DFT results

- Sr2GaSe4 (P21/c, no. 14): GGA-PBEsol D_calc 4.980 g/cm³, mean nearest-neighbour distance 2.586 Å, unit-cell edge length a 12.66 Å, b-axis lattice constant 6.117 Å, length of lattice vector c 19.94 Å, interaxial angle β in the conventional cell 104.4 degrees
- Pb2LaBiO6 (C2/m): GW (G0W0@r²SCAN) calculated band gap 2.80 eV
- Hg3BeTe4 (R3m): PET-OMAD-S (machine-learned potential) enthalpy of formation -0.13 eV atom⁻¹
- LiAgCuTaTe4 (P222, no. 16): GGA-PBEsol average volume per atom 29.8 Å³ per atom
- AlSe2 (P1, no. 1): r²SCAN Debye temperature from elastic wave velocities 227.2 K
- Na4AlGaF10 (C2/m, no. 12): CAM-B3LYP absorption edge at α = 10 μm⁻¹ 12.26 eV, optical reflectivity at a wavelength of 589 nm 1.382 %, index of refraction at 589 nm 1.266, optical extinction coefficient at a wavelength of 589 nm 0.000, index of refraction at 193 nm 1.292, optical extinction coefficient at a wavelength of 193 nm 0.000
- Cd4Cu2S5O (C2/m), at 10 GPa: HSE calculated band gap 0.00 eV
- Ir3Pt9Al4 (Amm2, no. 38): SevenNet-l3i5 (machine-learned potential) bulk modulus B 239 GPa
- Ca2CrO3Br (P4/nmm): LDA+U (remark: not the ground state) magnetic moment per atom 0.43 μB/atom
- HfPd6Al (Cmmm), Cmmm order: GGA-PBEsol electronic density of states near the Fermi level (within about 0.4 eV) 0.499 states/eV per atom, E − E(P4/mmm ordering) 15.07 meV atom⁻¹
- Au6CdSb (Pmm2, no. 25): r²SCAN electronic density of states near the Fermi level (within about 0.2 eV) 0.242 states/eV per atom
- BeHgMgS3 (Imm2, no. 44): MGGAC calculated band gap 2.59 eV
- FrCs3H4O4 (Cm): GGA-PBEsol E_rel (reference: P1 ordering, 50% unlike pairs) -0.036 meV atom⁻¹
- SrCaCu2Al6 (Amm2, no. 38): PET-OMat-S (machine-learned potential) modulus of rigidity (Hill average) 33.12 GPa, E_VRH 84.33 GPa, Poisson's ratio (Voigt–Reuss–Hill average) 0.273, vL (polycrystal) 5.518 km/s, polycrystalline shear wave velocity 3.082 km/s, Debye temperature from elastic wave velocities 377.3 K
- La2Au6Al (P-3m1, no. 164), uniaxial [0001] strain of +0.8%: r²SCAN average Poisson strain -0.357 %
- Ba2GaSbO6 (Fm-3m, no. 225): SCAN enthalpy of formation -2.48 eV atom⁻¹
- KCd2Hg2Sb3 (R-3m, no. 166): r²SCAN average volume per atom 32.2 Å³ per atom
- VRh (P4/mmm, no. 123): optB88-vdW (remark: doubtful: it includes the strain energy of another functional's geometry) enthalpy of formation -0.37 eV atom⁻¹
- Pb2MgZnTe4 (Pm, no. 6): r²SCAN average volume per atom 38.0 Å³ per atom
- Sn2Ge3 (R3m): PET-OMat-S (machine-learned potential) (remark: without LO-TO splitting) highest phonon wavenumber at q = 0 (without LO–TO splitting) 252 cm-1
- Cu4AlGa2BS8 (C2, no. 5), -0.5% (001) biaxial strain: r²SCAN E_strain 0.528 meV atom⁻¹, mean biaxial stress (tension positive) -0.907 GPa
- Si2SbTe2Se (Pm, no. 6), fixed Ge2SbTe2Se cell: r²SCAN+rVV10 mean nearest-neighbour distance 2.624 Å, mean first-shell distance ⟨R⟩ for the Si site 2.715 Å
- Co2Ag3Ir3 (Amm2, no. 38): DFT-LDA magnetic moment per atom 0.32 μB/atom
- Zr2Sn (P4/nmm, no. 129), fixed Zr2Ge cell: GGA-PBEsol bulk modulus B 181 GPa